Simulation summary

DFT-r2SCAN gives triclinic Sr2MnN3 (space group P-1, triclinic) a hole effective mass at 9° from the a axis of 1.4 m_0, a mh at 39° to the (001) plane normal of 2.7 m_0 and a mh* (30° from b*) of 3.9 m_0.
r²SCAN+U gives AgMn(SO4)2 (space group C2/m) an average Bader charge of Ag of 0.84 e, an average Bader charge of Mn of 1.96 e, an average Bader charge of S of 4.08 e and an average Bader charge of O of -1.37 e.
r²SCAN+rVV10 gives rhombohedral Rb2HgNpBr6 (space group R-3, rhombohedral) an effective mass of electrons of 18.00 m_0.
DFT-r2SCAN predicts that trigonal YHfCu2Sn2 (space group P-3m1, trigonal) has a number of electrons in occupied 5s states per Sn atom of 1.3, a normalized first moment of the occupied Sn 5s projected density of states about EF of -8.16 eV, a number of electrons in occupied 5p states per Sn atom of 3.3 and a normalized first moment of the occupied Sn 5p projected density of states about EF of -3.03 eV.
r²SCAN+rVV10 predicts that rhombohedral FrAcS2 (space group R-3m, rhombohedral) has a volume of 35.5 Å³/atom.
r²SCAN+rVV10 gives triclinic C18H14Cl4CuN4O10 (space group P-1, triclinic) a spin splitting between the valence band edges of 0.03 eV and an energy of the other spin channel's band edge above the conduction band minimum of 0.05 eV.
r²SCAN+U predicts that Cr2VO5 (space group I41/amd) has a volume of 11.9 Å³/atom.
DFT-r2SCAN gives tetragonal Zr5Mn4Pt (space group P4/mmm, tetragonal) an electronic DOS at the Fermi energy of 1.12 per eV per atom.
r²SCAN+U+rVV10 predicts that KNaMnCl4 (space group P21/m) has a mn* at 5° to the bc-plane normal of 0.59 m_0, an electron effective mass along the b axis of 0.63 m_0 and an effective mass of electrons at an angle of 5° to the crystallographic c axis of 0.72 m_0.
DFT-r2SCAN gives tetragonal Mg4Zn3In (space group P4/mmm, tetragonal) a volume of 18.8 Å³/atom.
DFT-r2SCAN predicts that tetragonal Sr2Ni4BiSb3 (space group P-4m2, tetragonal) has a L* of 67, a CIE 1976 a* coordinate of 8, a colour coordinate b* of 7 and a chroma C* of 11.
DFT-r2SCAN predicts that monoclinic Lu2Co3Si5 (space group C2/c, monoclinic) has a volume of 14.1 Å³/atom.
DFT-r2SCAN gives Y4CuIn3 (space group P4/mmm) a shear modulus G of 32.5 GPa, a Young's modulus of elasticity of 83.6 GPa, a Poisson's coefficient ν of 0.29, a mass per unit volume of 6.32 g cm⁻³, a bulk modulus B of 64.9 GPa and a universal anisotropy index A^U of 0.95.
DFT-r2SCAN gives monoclinic Hf2Zr2C3 (space group C2/m, monoclinic) a worst-axis resistivity scaling figure of merit ρ0 × λ of 37.7 ×10⁻¹⁶ Ω m².
DFT-r2SCAN predicts that orthorhombic Ba3RhAu2 (space group Pnma, orthorhombic) has a computed energy gap of 0.00 eV.
r²SCAN+U predicts that orthorhombic Mn2Si2O7 (space group Cmcm, orthorhombic) has an effective mass of electrons of 2.50 m_0.